DFT results

r2SCAN+rVV10 run on amorphous Si67Al33 oxynitride with 37% N (remark: a learned potential made the glass) finished: mass per unit volume = 2.854 g/cc, Young's modulus E = 154 GPa, average cation coordination number = 4.13, average bond length d_avg = 1.732 Å, formation energy relative to the pure elements = -2.25 eV per atom
DFT-r2SCAN run on amorphous Co76B13Zr11 (remark: a learned potential made the glass) finished: mass per unit volume = 8.236 g/cc, mean coordination = 12.2, average bond length d_avg = 2.517 Å, formation energy relative to the pure elements = -0.0278 eV per atom
r2SCAN+rVV10 run on amorphous (In₂O₃)₀.₆₇(Ga₂O₃)₀.₃₃ (remark: a learned potential made the glass) finished: mass per unit volume = 6.365 g/cc, Young's modulus E = 101 GPa, average cation coordination number = 5.22, average bond length d_avg = 2.080 Å, formation energy relative to the pure elements = -1.84 eV per atom
a learned potential run on amorphous Mg39Si39Ta22 oxynitride with 23% N finished: density (d) = 4.305 g/cc, number density of atoms = 78.28 atoms/nm³, average cation coordination number = 4.631
r2SCAN+rVV10 run on amorphous (ZnO)₀.₆₃(SnO₂)₀.₃₇ (remark: a learned potential made the glass) finished: mass per unit volume = 6.165 g/cc, Young's modulus E = 115 GPa, average cation coordination number = 4.93, average bond length d_avg = 2.029 Å, formation energy relative to the pure elements = -1.66 eV per atom
r2SCAN+rVV10 run on amorphous Ag₆Sb₁₇Te₂₀Se₅₇ (remark: a learned potential made the glass) finished: mass per unit volume = 5.385 g/cc, Young's modulus E = 20.1 GPa, average bond length d_avg = 2.649 Å, formation energy relative to the pure elements = -0.0223 eV per atom
DFT-r2SCAN run on amorphous Co₈₃Zr₁₂Hf₅ (remark: a learned potential made the glass) finished: mass per unit volume = 8.995 g/cc, mean coordination = 12.5, average bond length d_avg = 2.627 Å, formation energy relative to the pure elements = -0.0271 eV per atom
r2SCAN+rVV10 run on amorphous (SnO₂)₀.₈₅₇(In₂O₃)₀.₁₄₃ (remark: a learned potential made the glass) finished: mass per unit volume = 6.776 g/cc, Young's modulus E = 127 GPa, average cation coordination number = 5.88, average bond length d_avg = 2.089 Å, formation energy relative to the pure elements = -1.76 eV per atom